BaInPdZn (R3m) by DFT-LDA => electronic DOS in a window of about ±0.2 eV centered on the Fermi energy 0.511 states/eV per atom, ⟨vF⟩ 4.959 10⁵ m/s
CLu4S2 (Cmmm) by DFT (PBEsol) => electronic DOS in a window of about ±0.2 eV centered on the Fermi energy 0.427 states/eV per atom, isotropic shear modulus μ (Hill approximation) 61.22 GPa, Young's modulus E in the Hill approximation 150.3 GPa, ν_VRH 0.228, isotropic aggregate VP 4.335 km s⁻¹, polycrystalline shear wave velocity 2.575 km s⁻¹